Calculated properties

| Formula | Case | Method | d(O_ads–Ru_surf), shortest [angstrom] | Intra-adsorbate O–H bond length [angstrom] |
|---|---|---|---|---|
| H2O/Ru(0001) with 2.5 acac nm⁻² preadsorbed | 1.59 nm² cell, acac: acetylacetonate | rev-vdW-DF2 | 2.20 | 0.99 |